Computed values

At the LAK on r2SCAN geometries level, an O atom (bonded to 1 Ga and 3 Zn; to 1 Ga and 2 Zn without the defect; 3.89 Å from the defect) at interstitial H (charge +1; as a hydroxyl; nearest metals Zn at 2.3 Å, Zn at 2.3 Å, Zn at 2.5 Å, In at 2.6 Å and Ga at 2.9 Å) in amorphous-phase InGaZnO4 (remark: such values missed their lab check; a learned potential made the glass) shows a ¹⁷O quadrupolar coupling constant C_Q of 3.33 MHz.